[r²SCAN ΔSCF] amorphous InGaZnO₄ with a low mass density of 5.53 g cm⁻³, O atom (neighbours Ga at 1.86 Å (which has 4 O), Zn at 2.01 Å (3 O), Zn at 2.04 Å (4 O), In at 2.56 Å (6 O); 2.45 Å from the defect) at an O vacancy (charge +2; the missing O was bonded to 2 Ga and 2 Zn; nearest metals Zn at 2.1 Å, Ga at 2.3 Å, Ga at 2.4 Å, Zn at 2.4 Å and Ga at 2.9 Å) (remark: not checked against measurements; a learned potential made the glass; without the cell's charged background, about 0.2 eV higher per unit of positive charge): O 1s binding energy relative to the average for oxygen in the defect-free film = 0.03 eV
[r²SCAN-D4//ωB97X-D3(BJ)] reactant complex of the gas-phase reaction HfCpCl3 + cyclo[NHSiH2NHSiH2] → Hf(NHSiH2NHSiH2(cyclo[CHCHCHCHCH]))Cl3, singlet; second reactant: a molecular model of a silazane ring of two Si; surface modeled: silicon nitride (remark: not checked against measurements; a structure keeps a stray imaginary mode): ΔH(298 K) relative to separated reactants = -51.1 kJ mol⁻¹